amorphous In-Ga mixed oxide with a molar In-to-Ga ratio of 2:1, O atom (neighbours Ga at 2.00 Å (which has 5 O), In at 2.03 Å (5 O), In at 2.22 Å (6 O); 2.71 Å from the defect) at an O vacancy (charge 0; the missing O was bonded to 2 In and 1 Ga; nearest metals In at 1.7 Å, Ga at 1.9 Å, In at 2.4 Å, In at 3.4 Å and In at 3.4 Å), 1 eV broadening, energy scale calibrated to ZnO's measured peak by r²SCAN with a full core hole (remark: such values missed their lab check; a learned potential made the glass; it may ionize in a larger cell) => onset of the O K-edge absorption (where the cross-section reaches 0.25 Mb) 530.94 eV, centroid of the O K-edge absorption (over 528 to 548 eV) 538.19 eV, peak energy of the O K-edge absorption (1st of 3 peaks) 533.3 eV, peak energy of the O K-edge absorption (2nd of 3 peaks) 537.7 eV, peak energy of the O K-edge absorption (3rd of 3 peaks) 545.3 eV
amorphous In-Zn mixed oxide with a molar In-to-Zn ratio of 1:5, O atom (neighbours Zn at 1.84 Å (which has 3 O), Zn at 1.96 Å (4 O), Zn at 1.99 Å (3 O), Zn at 2.03 Å (4 O); 1.88 Å from the defect) at an O vacancy (charge 0; the missing O was bonded to 1 In and 4 Zn; nearest metals Zn at 1.7 Å, Zn at 1.7 Å, In at 2.3 Å, Zn at 2.3 Å and Zn at 2.4 Å), 1 eV broadening, energy scale calibrated to ZnO's measured peak by r²SCAN with a full core hole (remark: such values missed their lab check; a learned potential made the glass; it may ionize in a larger cell) => onset of the O K-edge absorption (where the cross-section reaches 0.25 Mb) 531.37 eV, centroid of the O K-edge absorption (over 528 to 548 eV) 538.92 eV, peak energy of the O K-edge absorption (1st of 3 peaks) 532.4 eV, peak energy of the O K-edge absorption (2nd of 3 peaks) 537.4 eV, peak energy of the O K-edge absorption (3rd of 3 peaks) 541.5 eV
amorphous InGaZnO4 of low density (5.53 g/cm³), O atom (neighbours Ga at 1.88 Å (which has 4 O), Ga at 1.91 Å (4 O), Zn at 2.06 Å (4 O), Zn at 2.40 Å (4 O); 2.29 Å from the defect) at an O vacancy (charge 0; the missing O was bonded to 1 In, 1 Ga and 1 Zn; nearest metals Zn at 2.2 Å, In at 2.2 Å, Ga at 2.6 Å, Zn at 3.2 Å and Zn at 3.3 Å), 1 eV broadening, energy scale calibrated to ZnO's measured peak by LAK with a full core hole on r²SCAN geometries (remark: such values missed their lab check; a learned potential made the glass; it may ionize in a larger cell) => onset of the O K-edge absorption (where the cross-section reaches 0.25 Mb) 532.63 eV, centroid of the O K-edge absorption (over 528 to 548 eV) 538.28 eV, peak energy of the O K-edge absorption (1st of 2 peaks) 534.3 eV, peak energy of the O K-edge absorption (2nd of 2 peaks) 546.2 eV
amorphous Ga-Zn oxide (Ga:Zn = 1:1), mean spectrum of 8 random O atoms, defect-free, quenched sample 2, 1 eV broadening, energy scale calibrated to ZnO's measured peak by r²SCAN with half a core hole (remark: such values missed their lab check; a learned potential made the glass) => onset of the O K-edge absorption (where the cross-section reaches 0.25 Mb) 532.27 eV, centroid of the O K-edge absorption (over 528 to 548 eV) 539.12 eV, peak energy of the O K-edge absorption (1st of 2 peaks) 534.7 eV, peak energy of the O K-edge absorption (2nd of 2 peaks) 537.2 eV
amorphous In-Ga-Zn oxide (In:Ga:Zn = 3:2:1), mean spectrum of 8 random O atoms, defect-free, quenched sample 4, 1 eV broadening, energy scale calibrated to ZnO's measured peak by LAK with a full core hole on r²SCAN geometries (remark: such values missed their lab check; a learned potential made the glass) => onset of the O K-edge absorption (where the cross-section reaches 0.25 Mb) 531.97 eV, centroid of the O K-edge absorption (over 528 to 548 eV) 538.50 eV, peak energy of the O K-edge absorption (the only peak) 534.2 eV
amorphous Ga-Zn oxide (Ga:Zn = 5:1), O atom (neighbours Ga at 1.84 Å (which has 4 O), Ga at 1.90 Å (5 O), Ga at 2.05 Å (5 O)), defect-free, quenched sample 8, 1 eV broadening, energy scale calibrated to ZnO's measured peak by r²SCAN with half a core hole (remark: such values missed their lab check; a learned potential made the glass) => onset of the O K-edge absorption (where the cross-section reaches 0.25 Mb) 532.52 eV, centroid of the O K-edge absorption (over 528 to 548 eV) 539.28 eV, peak energy of the O K-edge absorption (1st of 4 peaks) 535.4 eV, peak energy of the O K-edge absorption (2nd of 4 peaks) 540.3 eV, peak energy of the O K-edge absorption (3rd of 4 peaks) 542.5 eV, peak energy of the O K-edge absorption (4th of 4 peaks) 545.8 eV
amorphous In-Zn oxide (In:Zn = 2:1), O atom (neighbours Zn at 1.97 Å (which has 4 O), Zn at 1.97 Å (4 O), In at 2.17 Å (6 O), In at 2.30 Å (6 O)), defect-free, quenched sample 2, 1 eV broadening, energy scale calibrated to ZnO's measured peak by LAK with a full core hole on r²SCAN geometries (remark: such values missed their lab check; a learned potential made the glass) => onset of the O K-edge absorption (where the cross-section reaches 0.25 Mb) 531.90 eV, centroid of the O K-edge absorption (over 528 to 548 eV) 538.40 eV, peak energy of the O K-edge absorption (1st of 3 peaks) 533.9 eV, peak energy of the O K-edge absorption (2nd of 3 peaks) 537.6 eV, peak energy of the O K-edge absorption (3rd of 3 peaks) 545.1 eV
amorphous In-Ga oxide (In:Ga = 1:2), O atom (neighbours Ga at 1.85 Å (which has 5 O), Ga at 1.91 Å (6 O), In at 2.07 Å (6 O)), defect-free, quenched sample 1, 1 eV broadening, energy scale calibrated to ZnO's measured peak by r²SCAN with half a core hole (remark: such values missed their lab check; a learned potential made the glass) => onset of the O K-edge absorption (where the cross-section reaches 0.25 Mb) 532.23 eV, centroid of the O K-edge absorption (over 528 to 548 eV) 539.51 eV, peak energy of the O K-edge absorption (1st of 3 peaks) 534.9 eV, peak energy of the O K-edge absorption (2nd of 3 peaks) 540.2 eV, peak energy of the O K-edge absorption (3rd of 3 peaks) 544.5 eV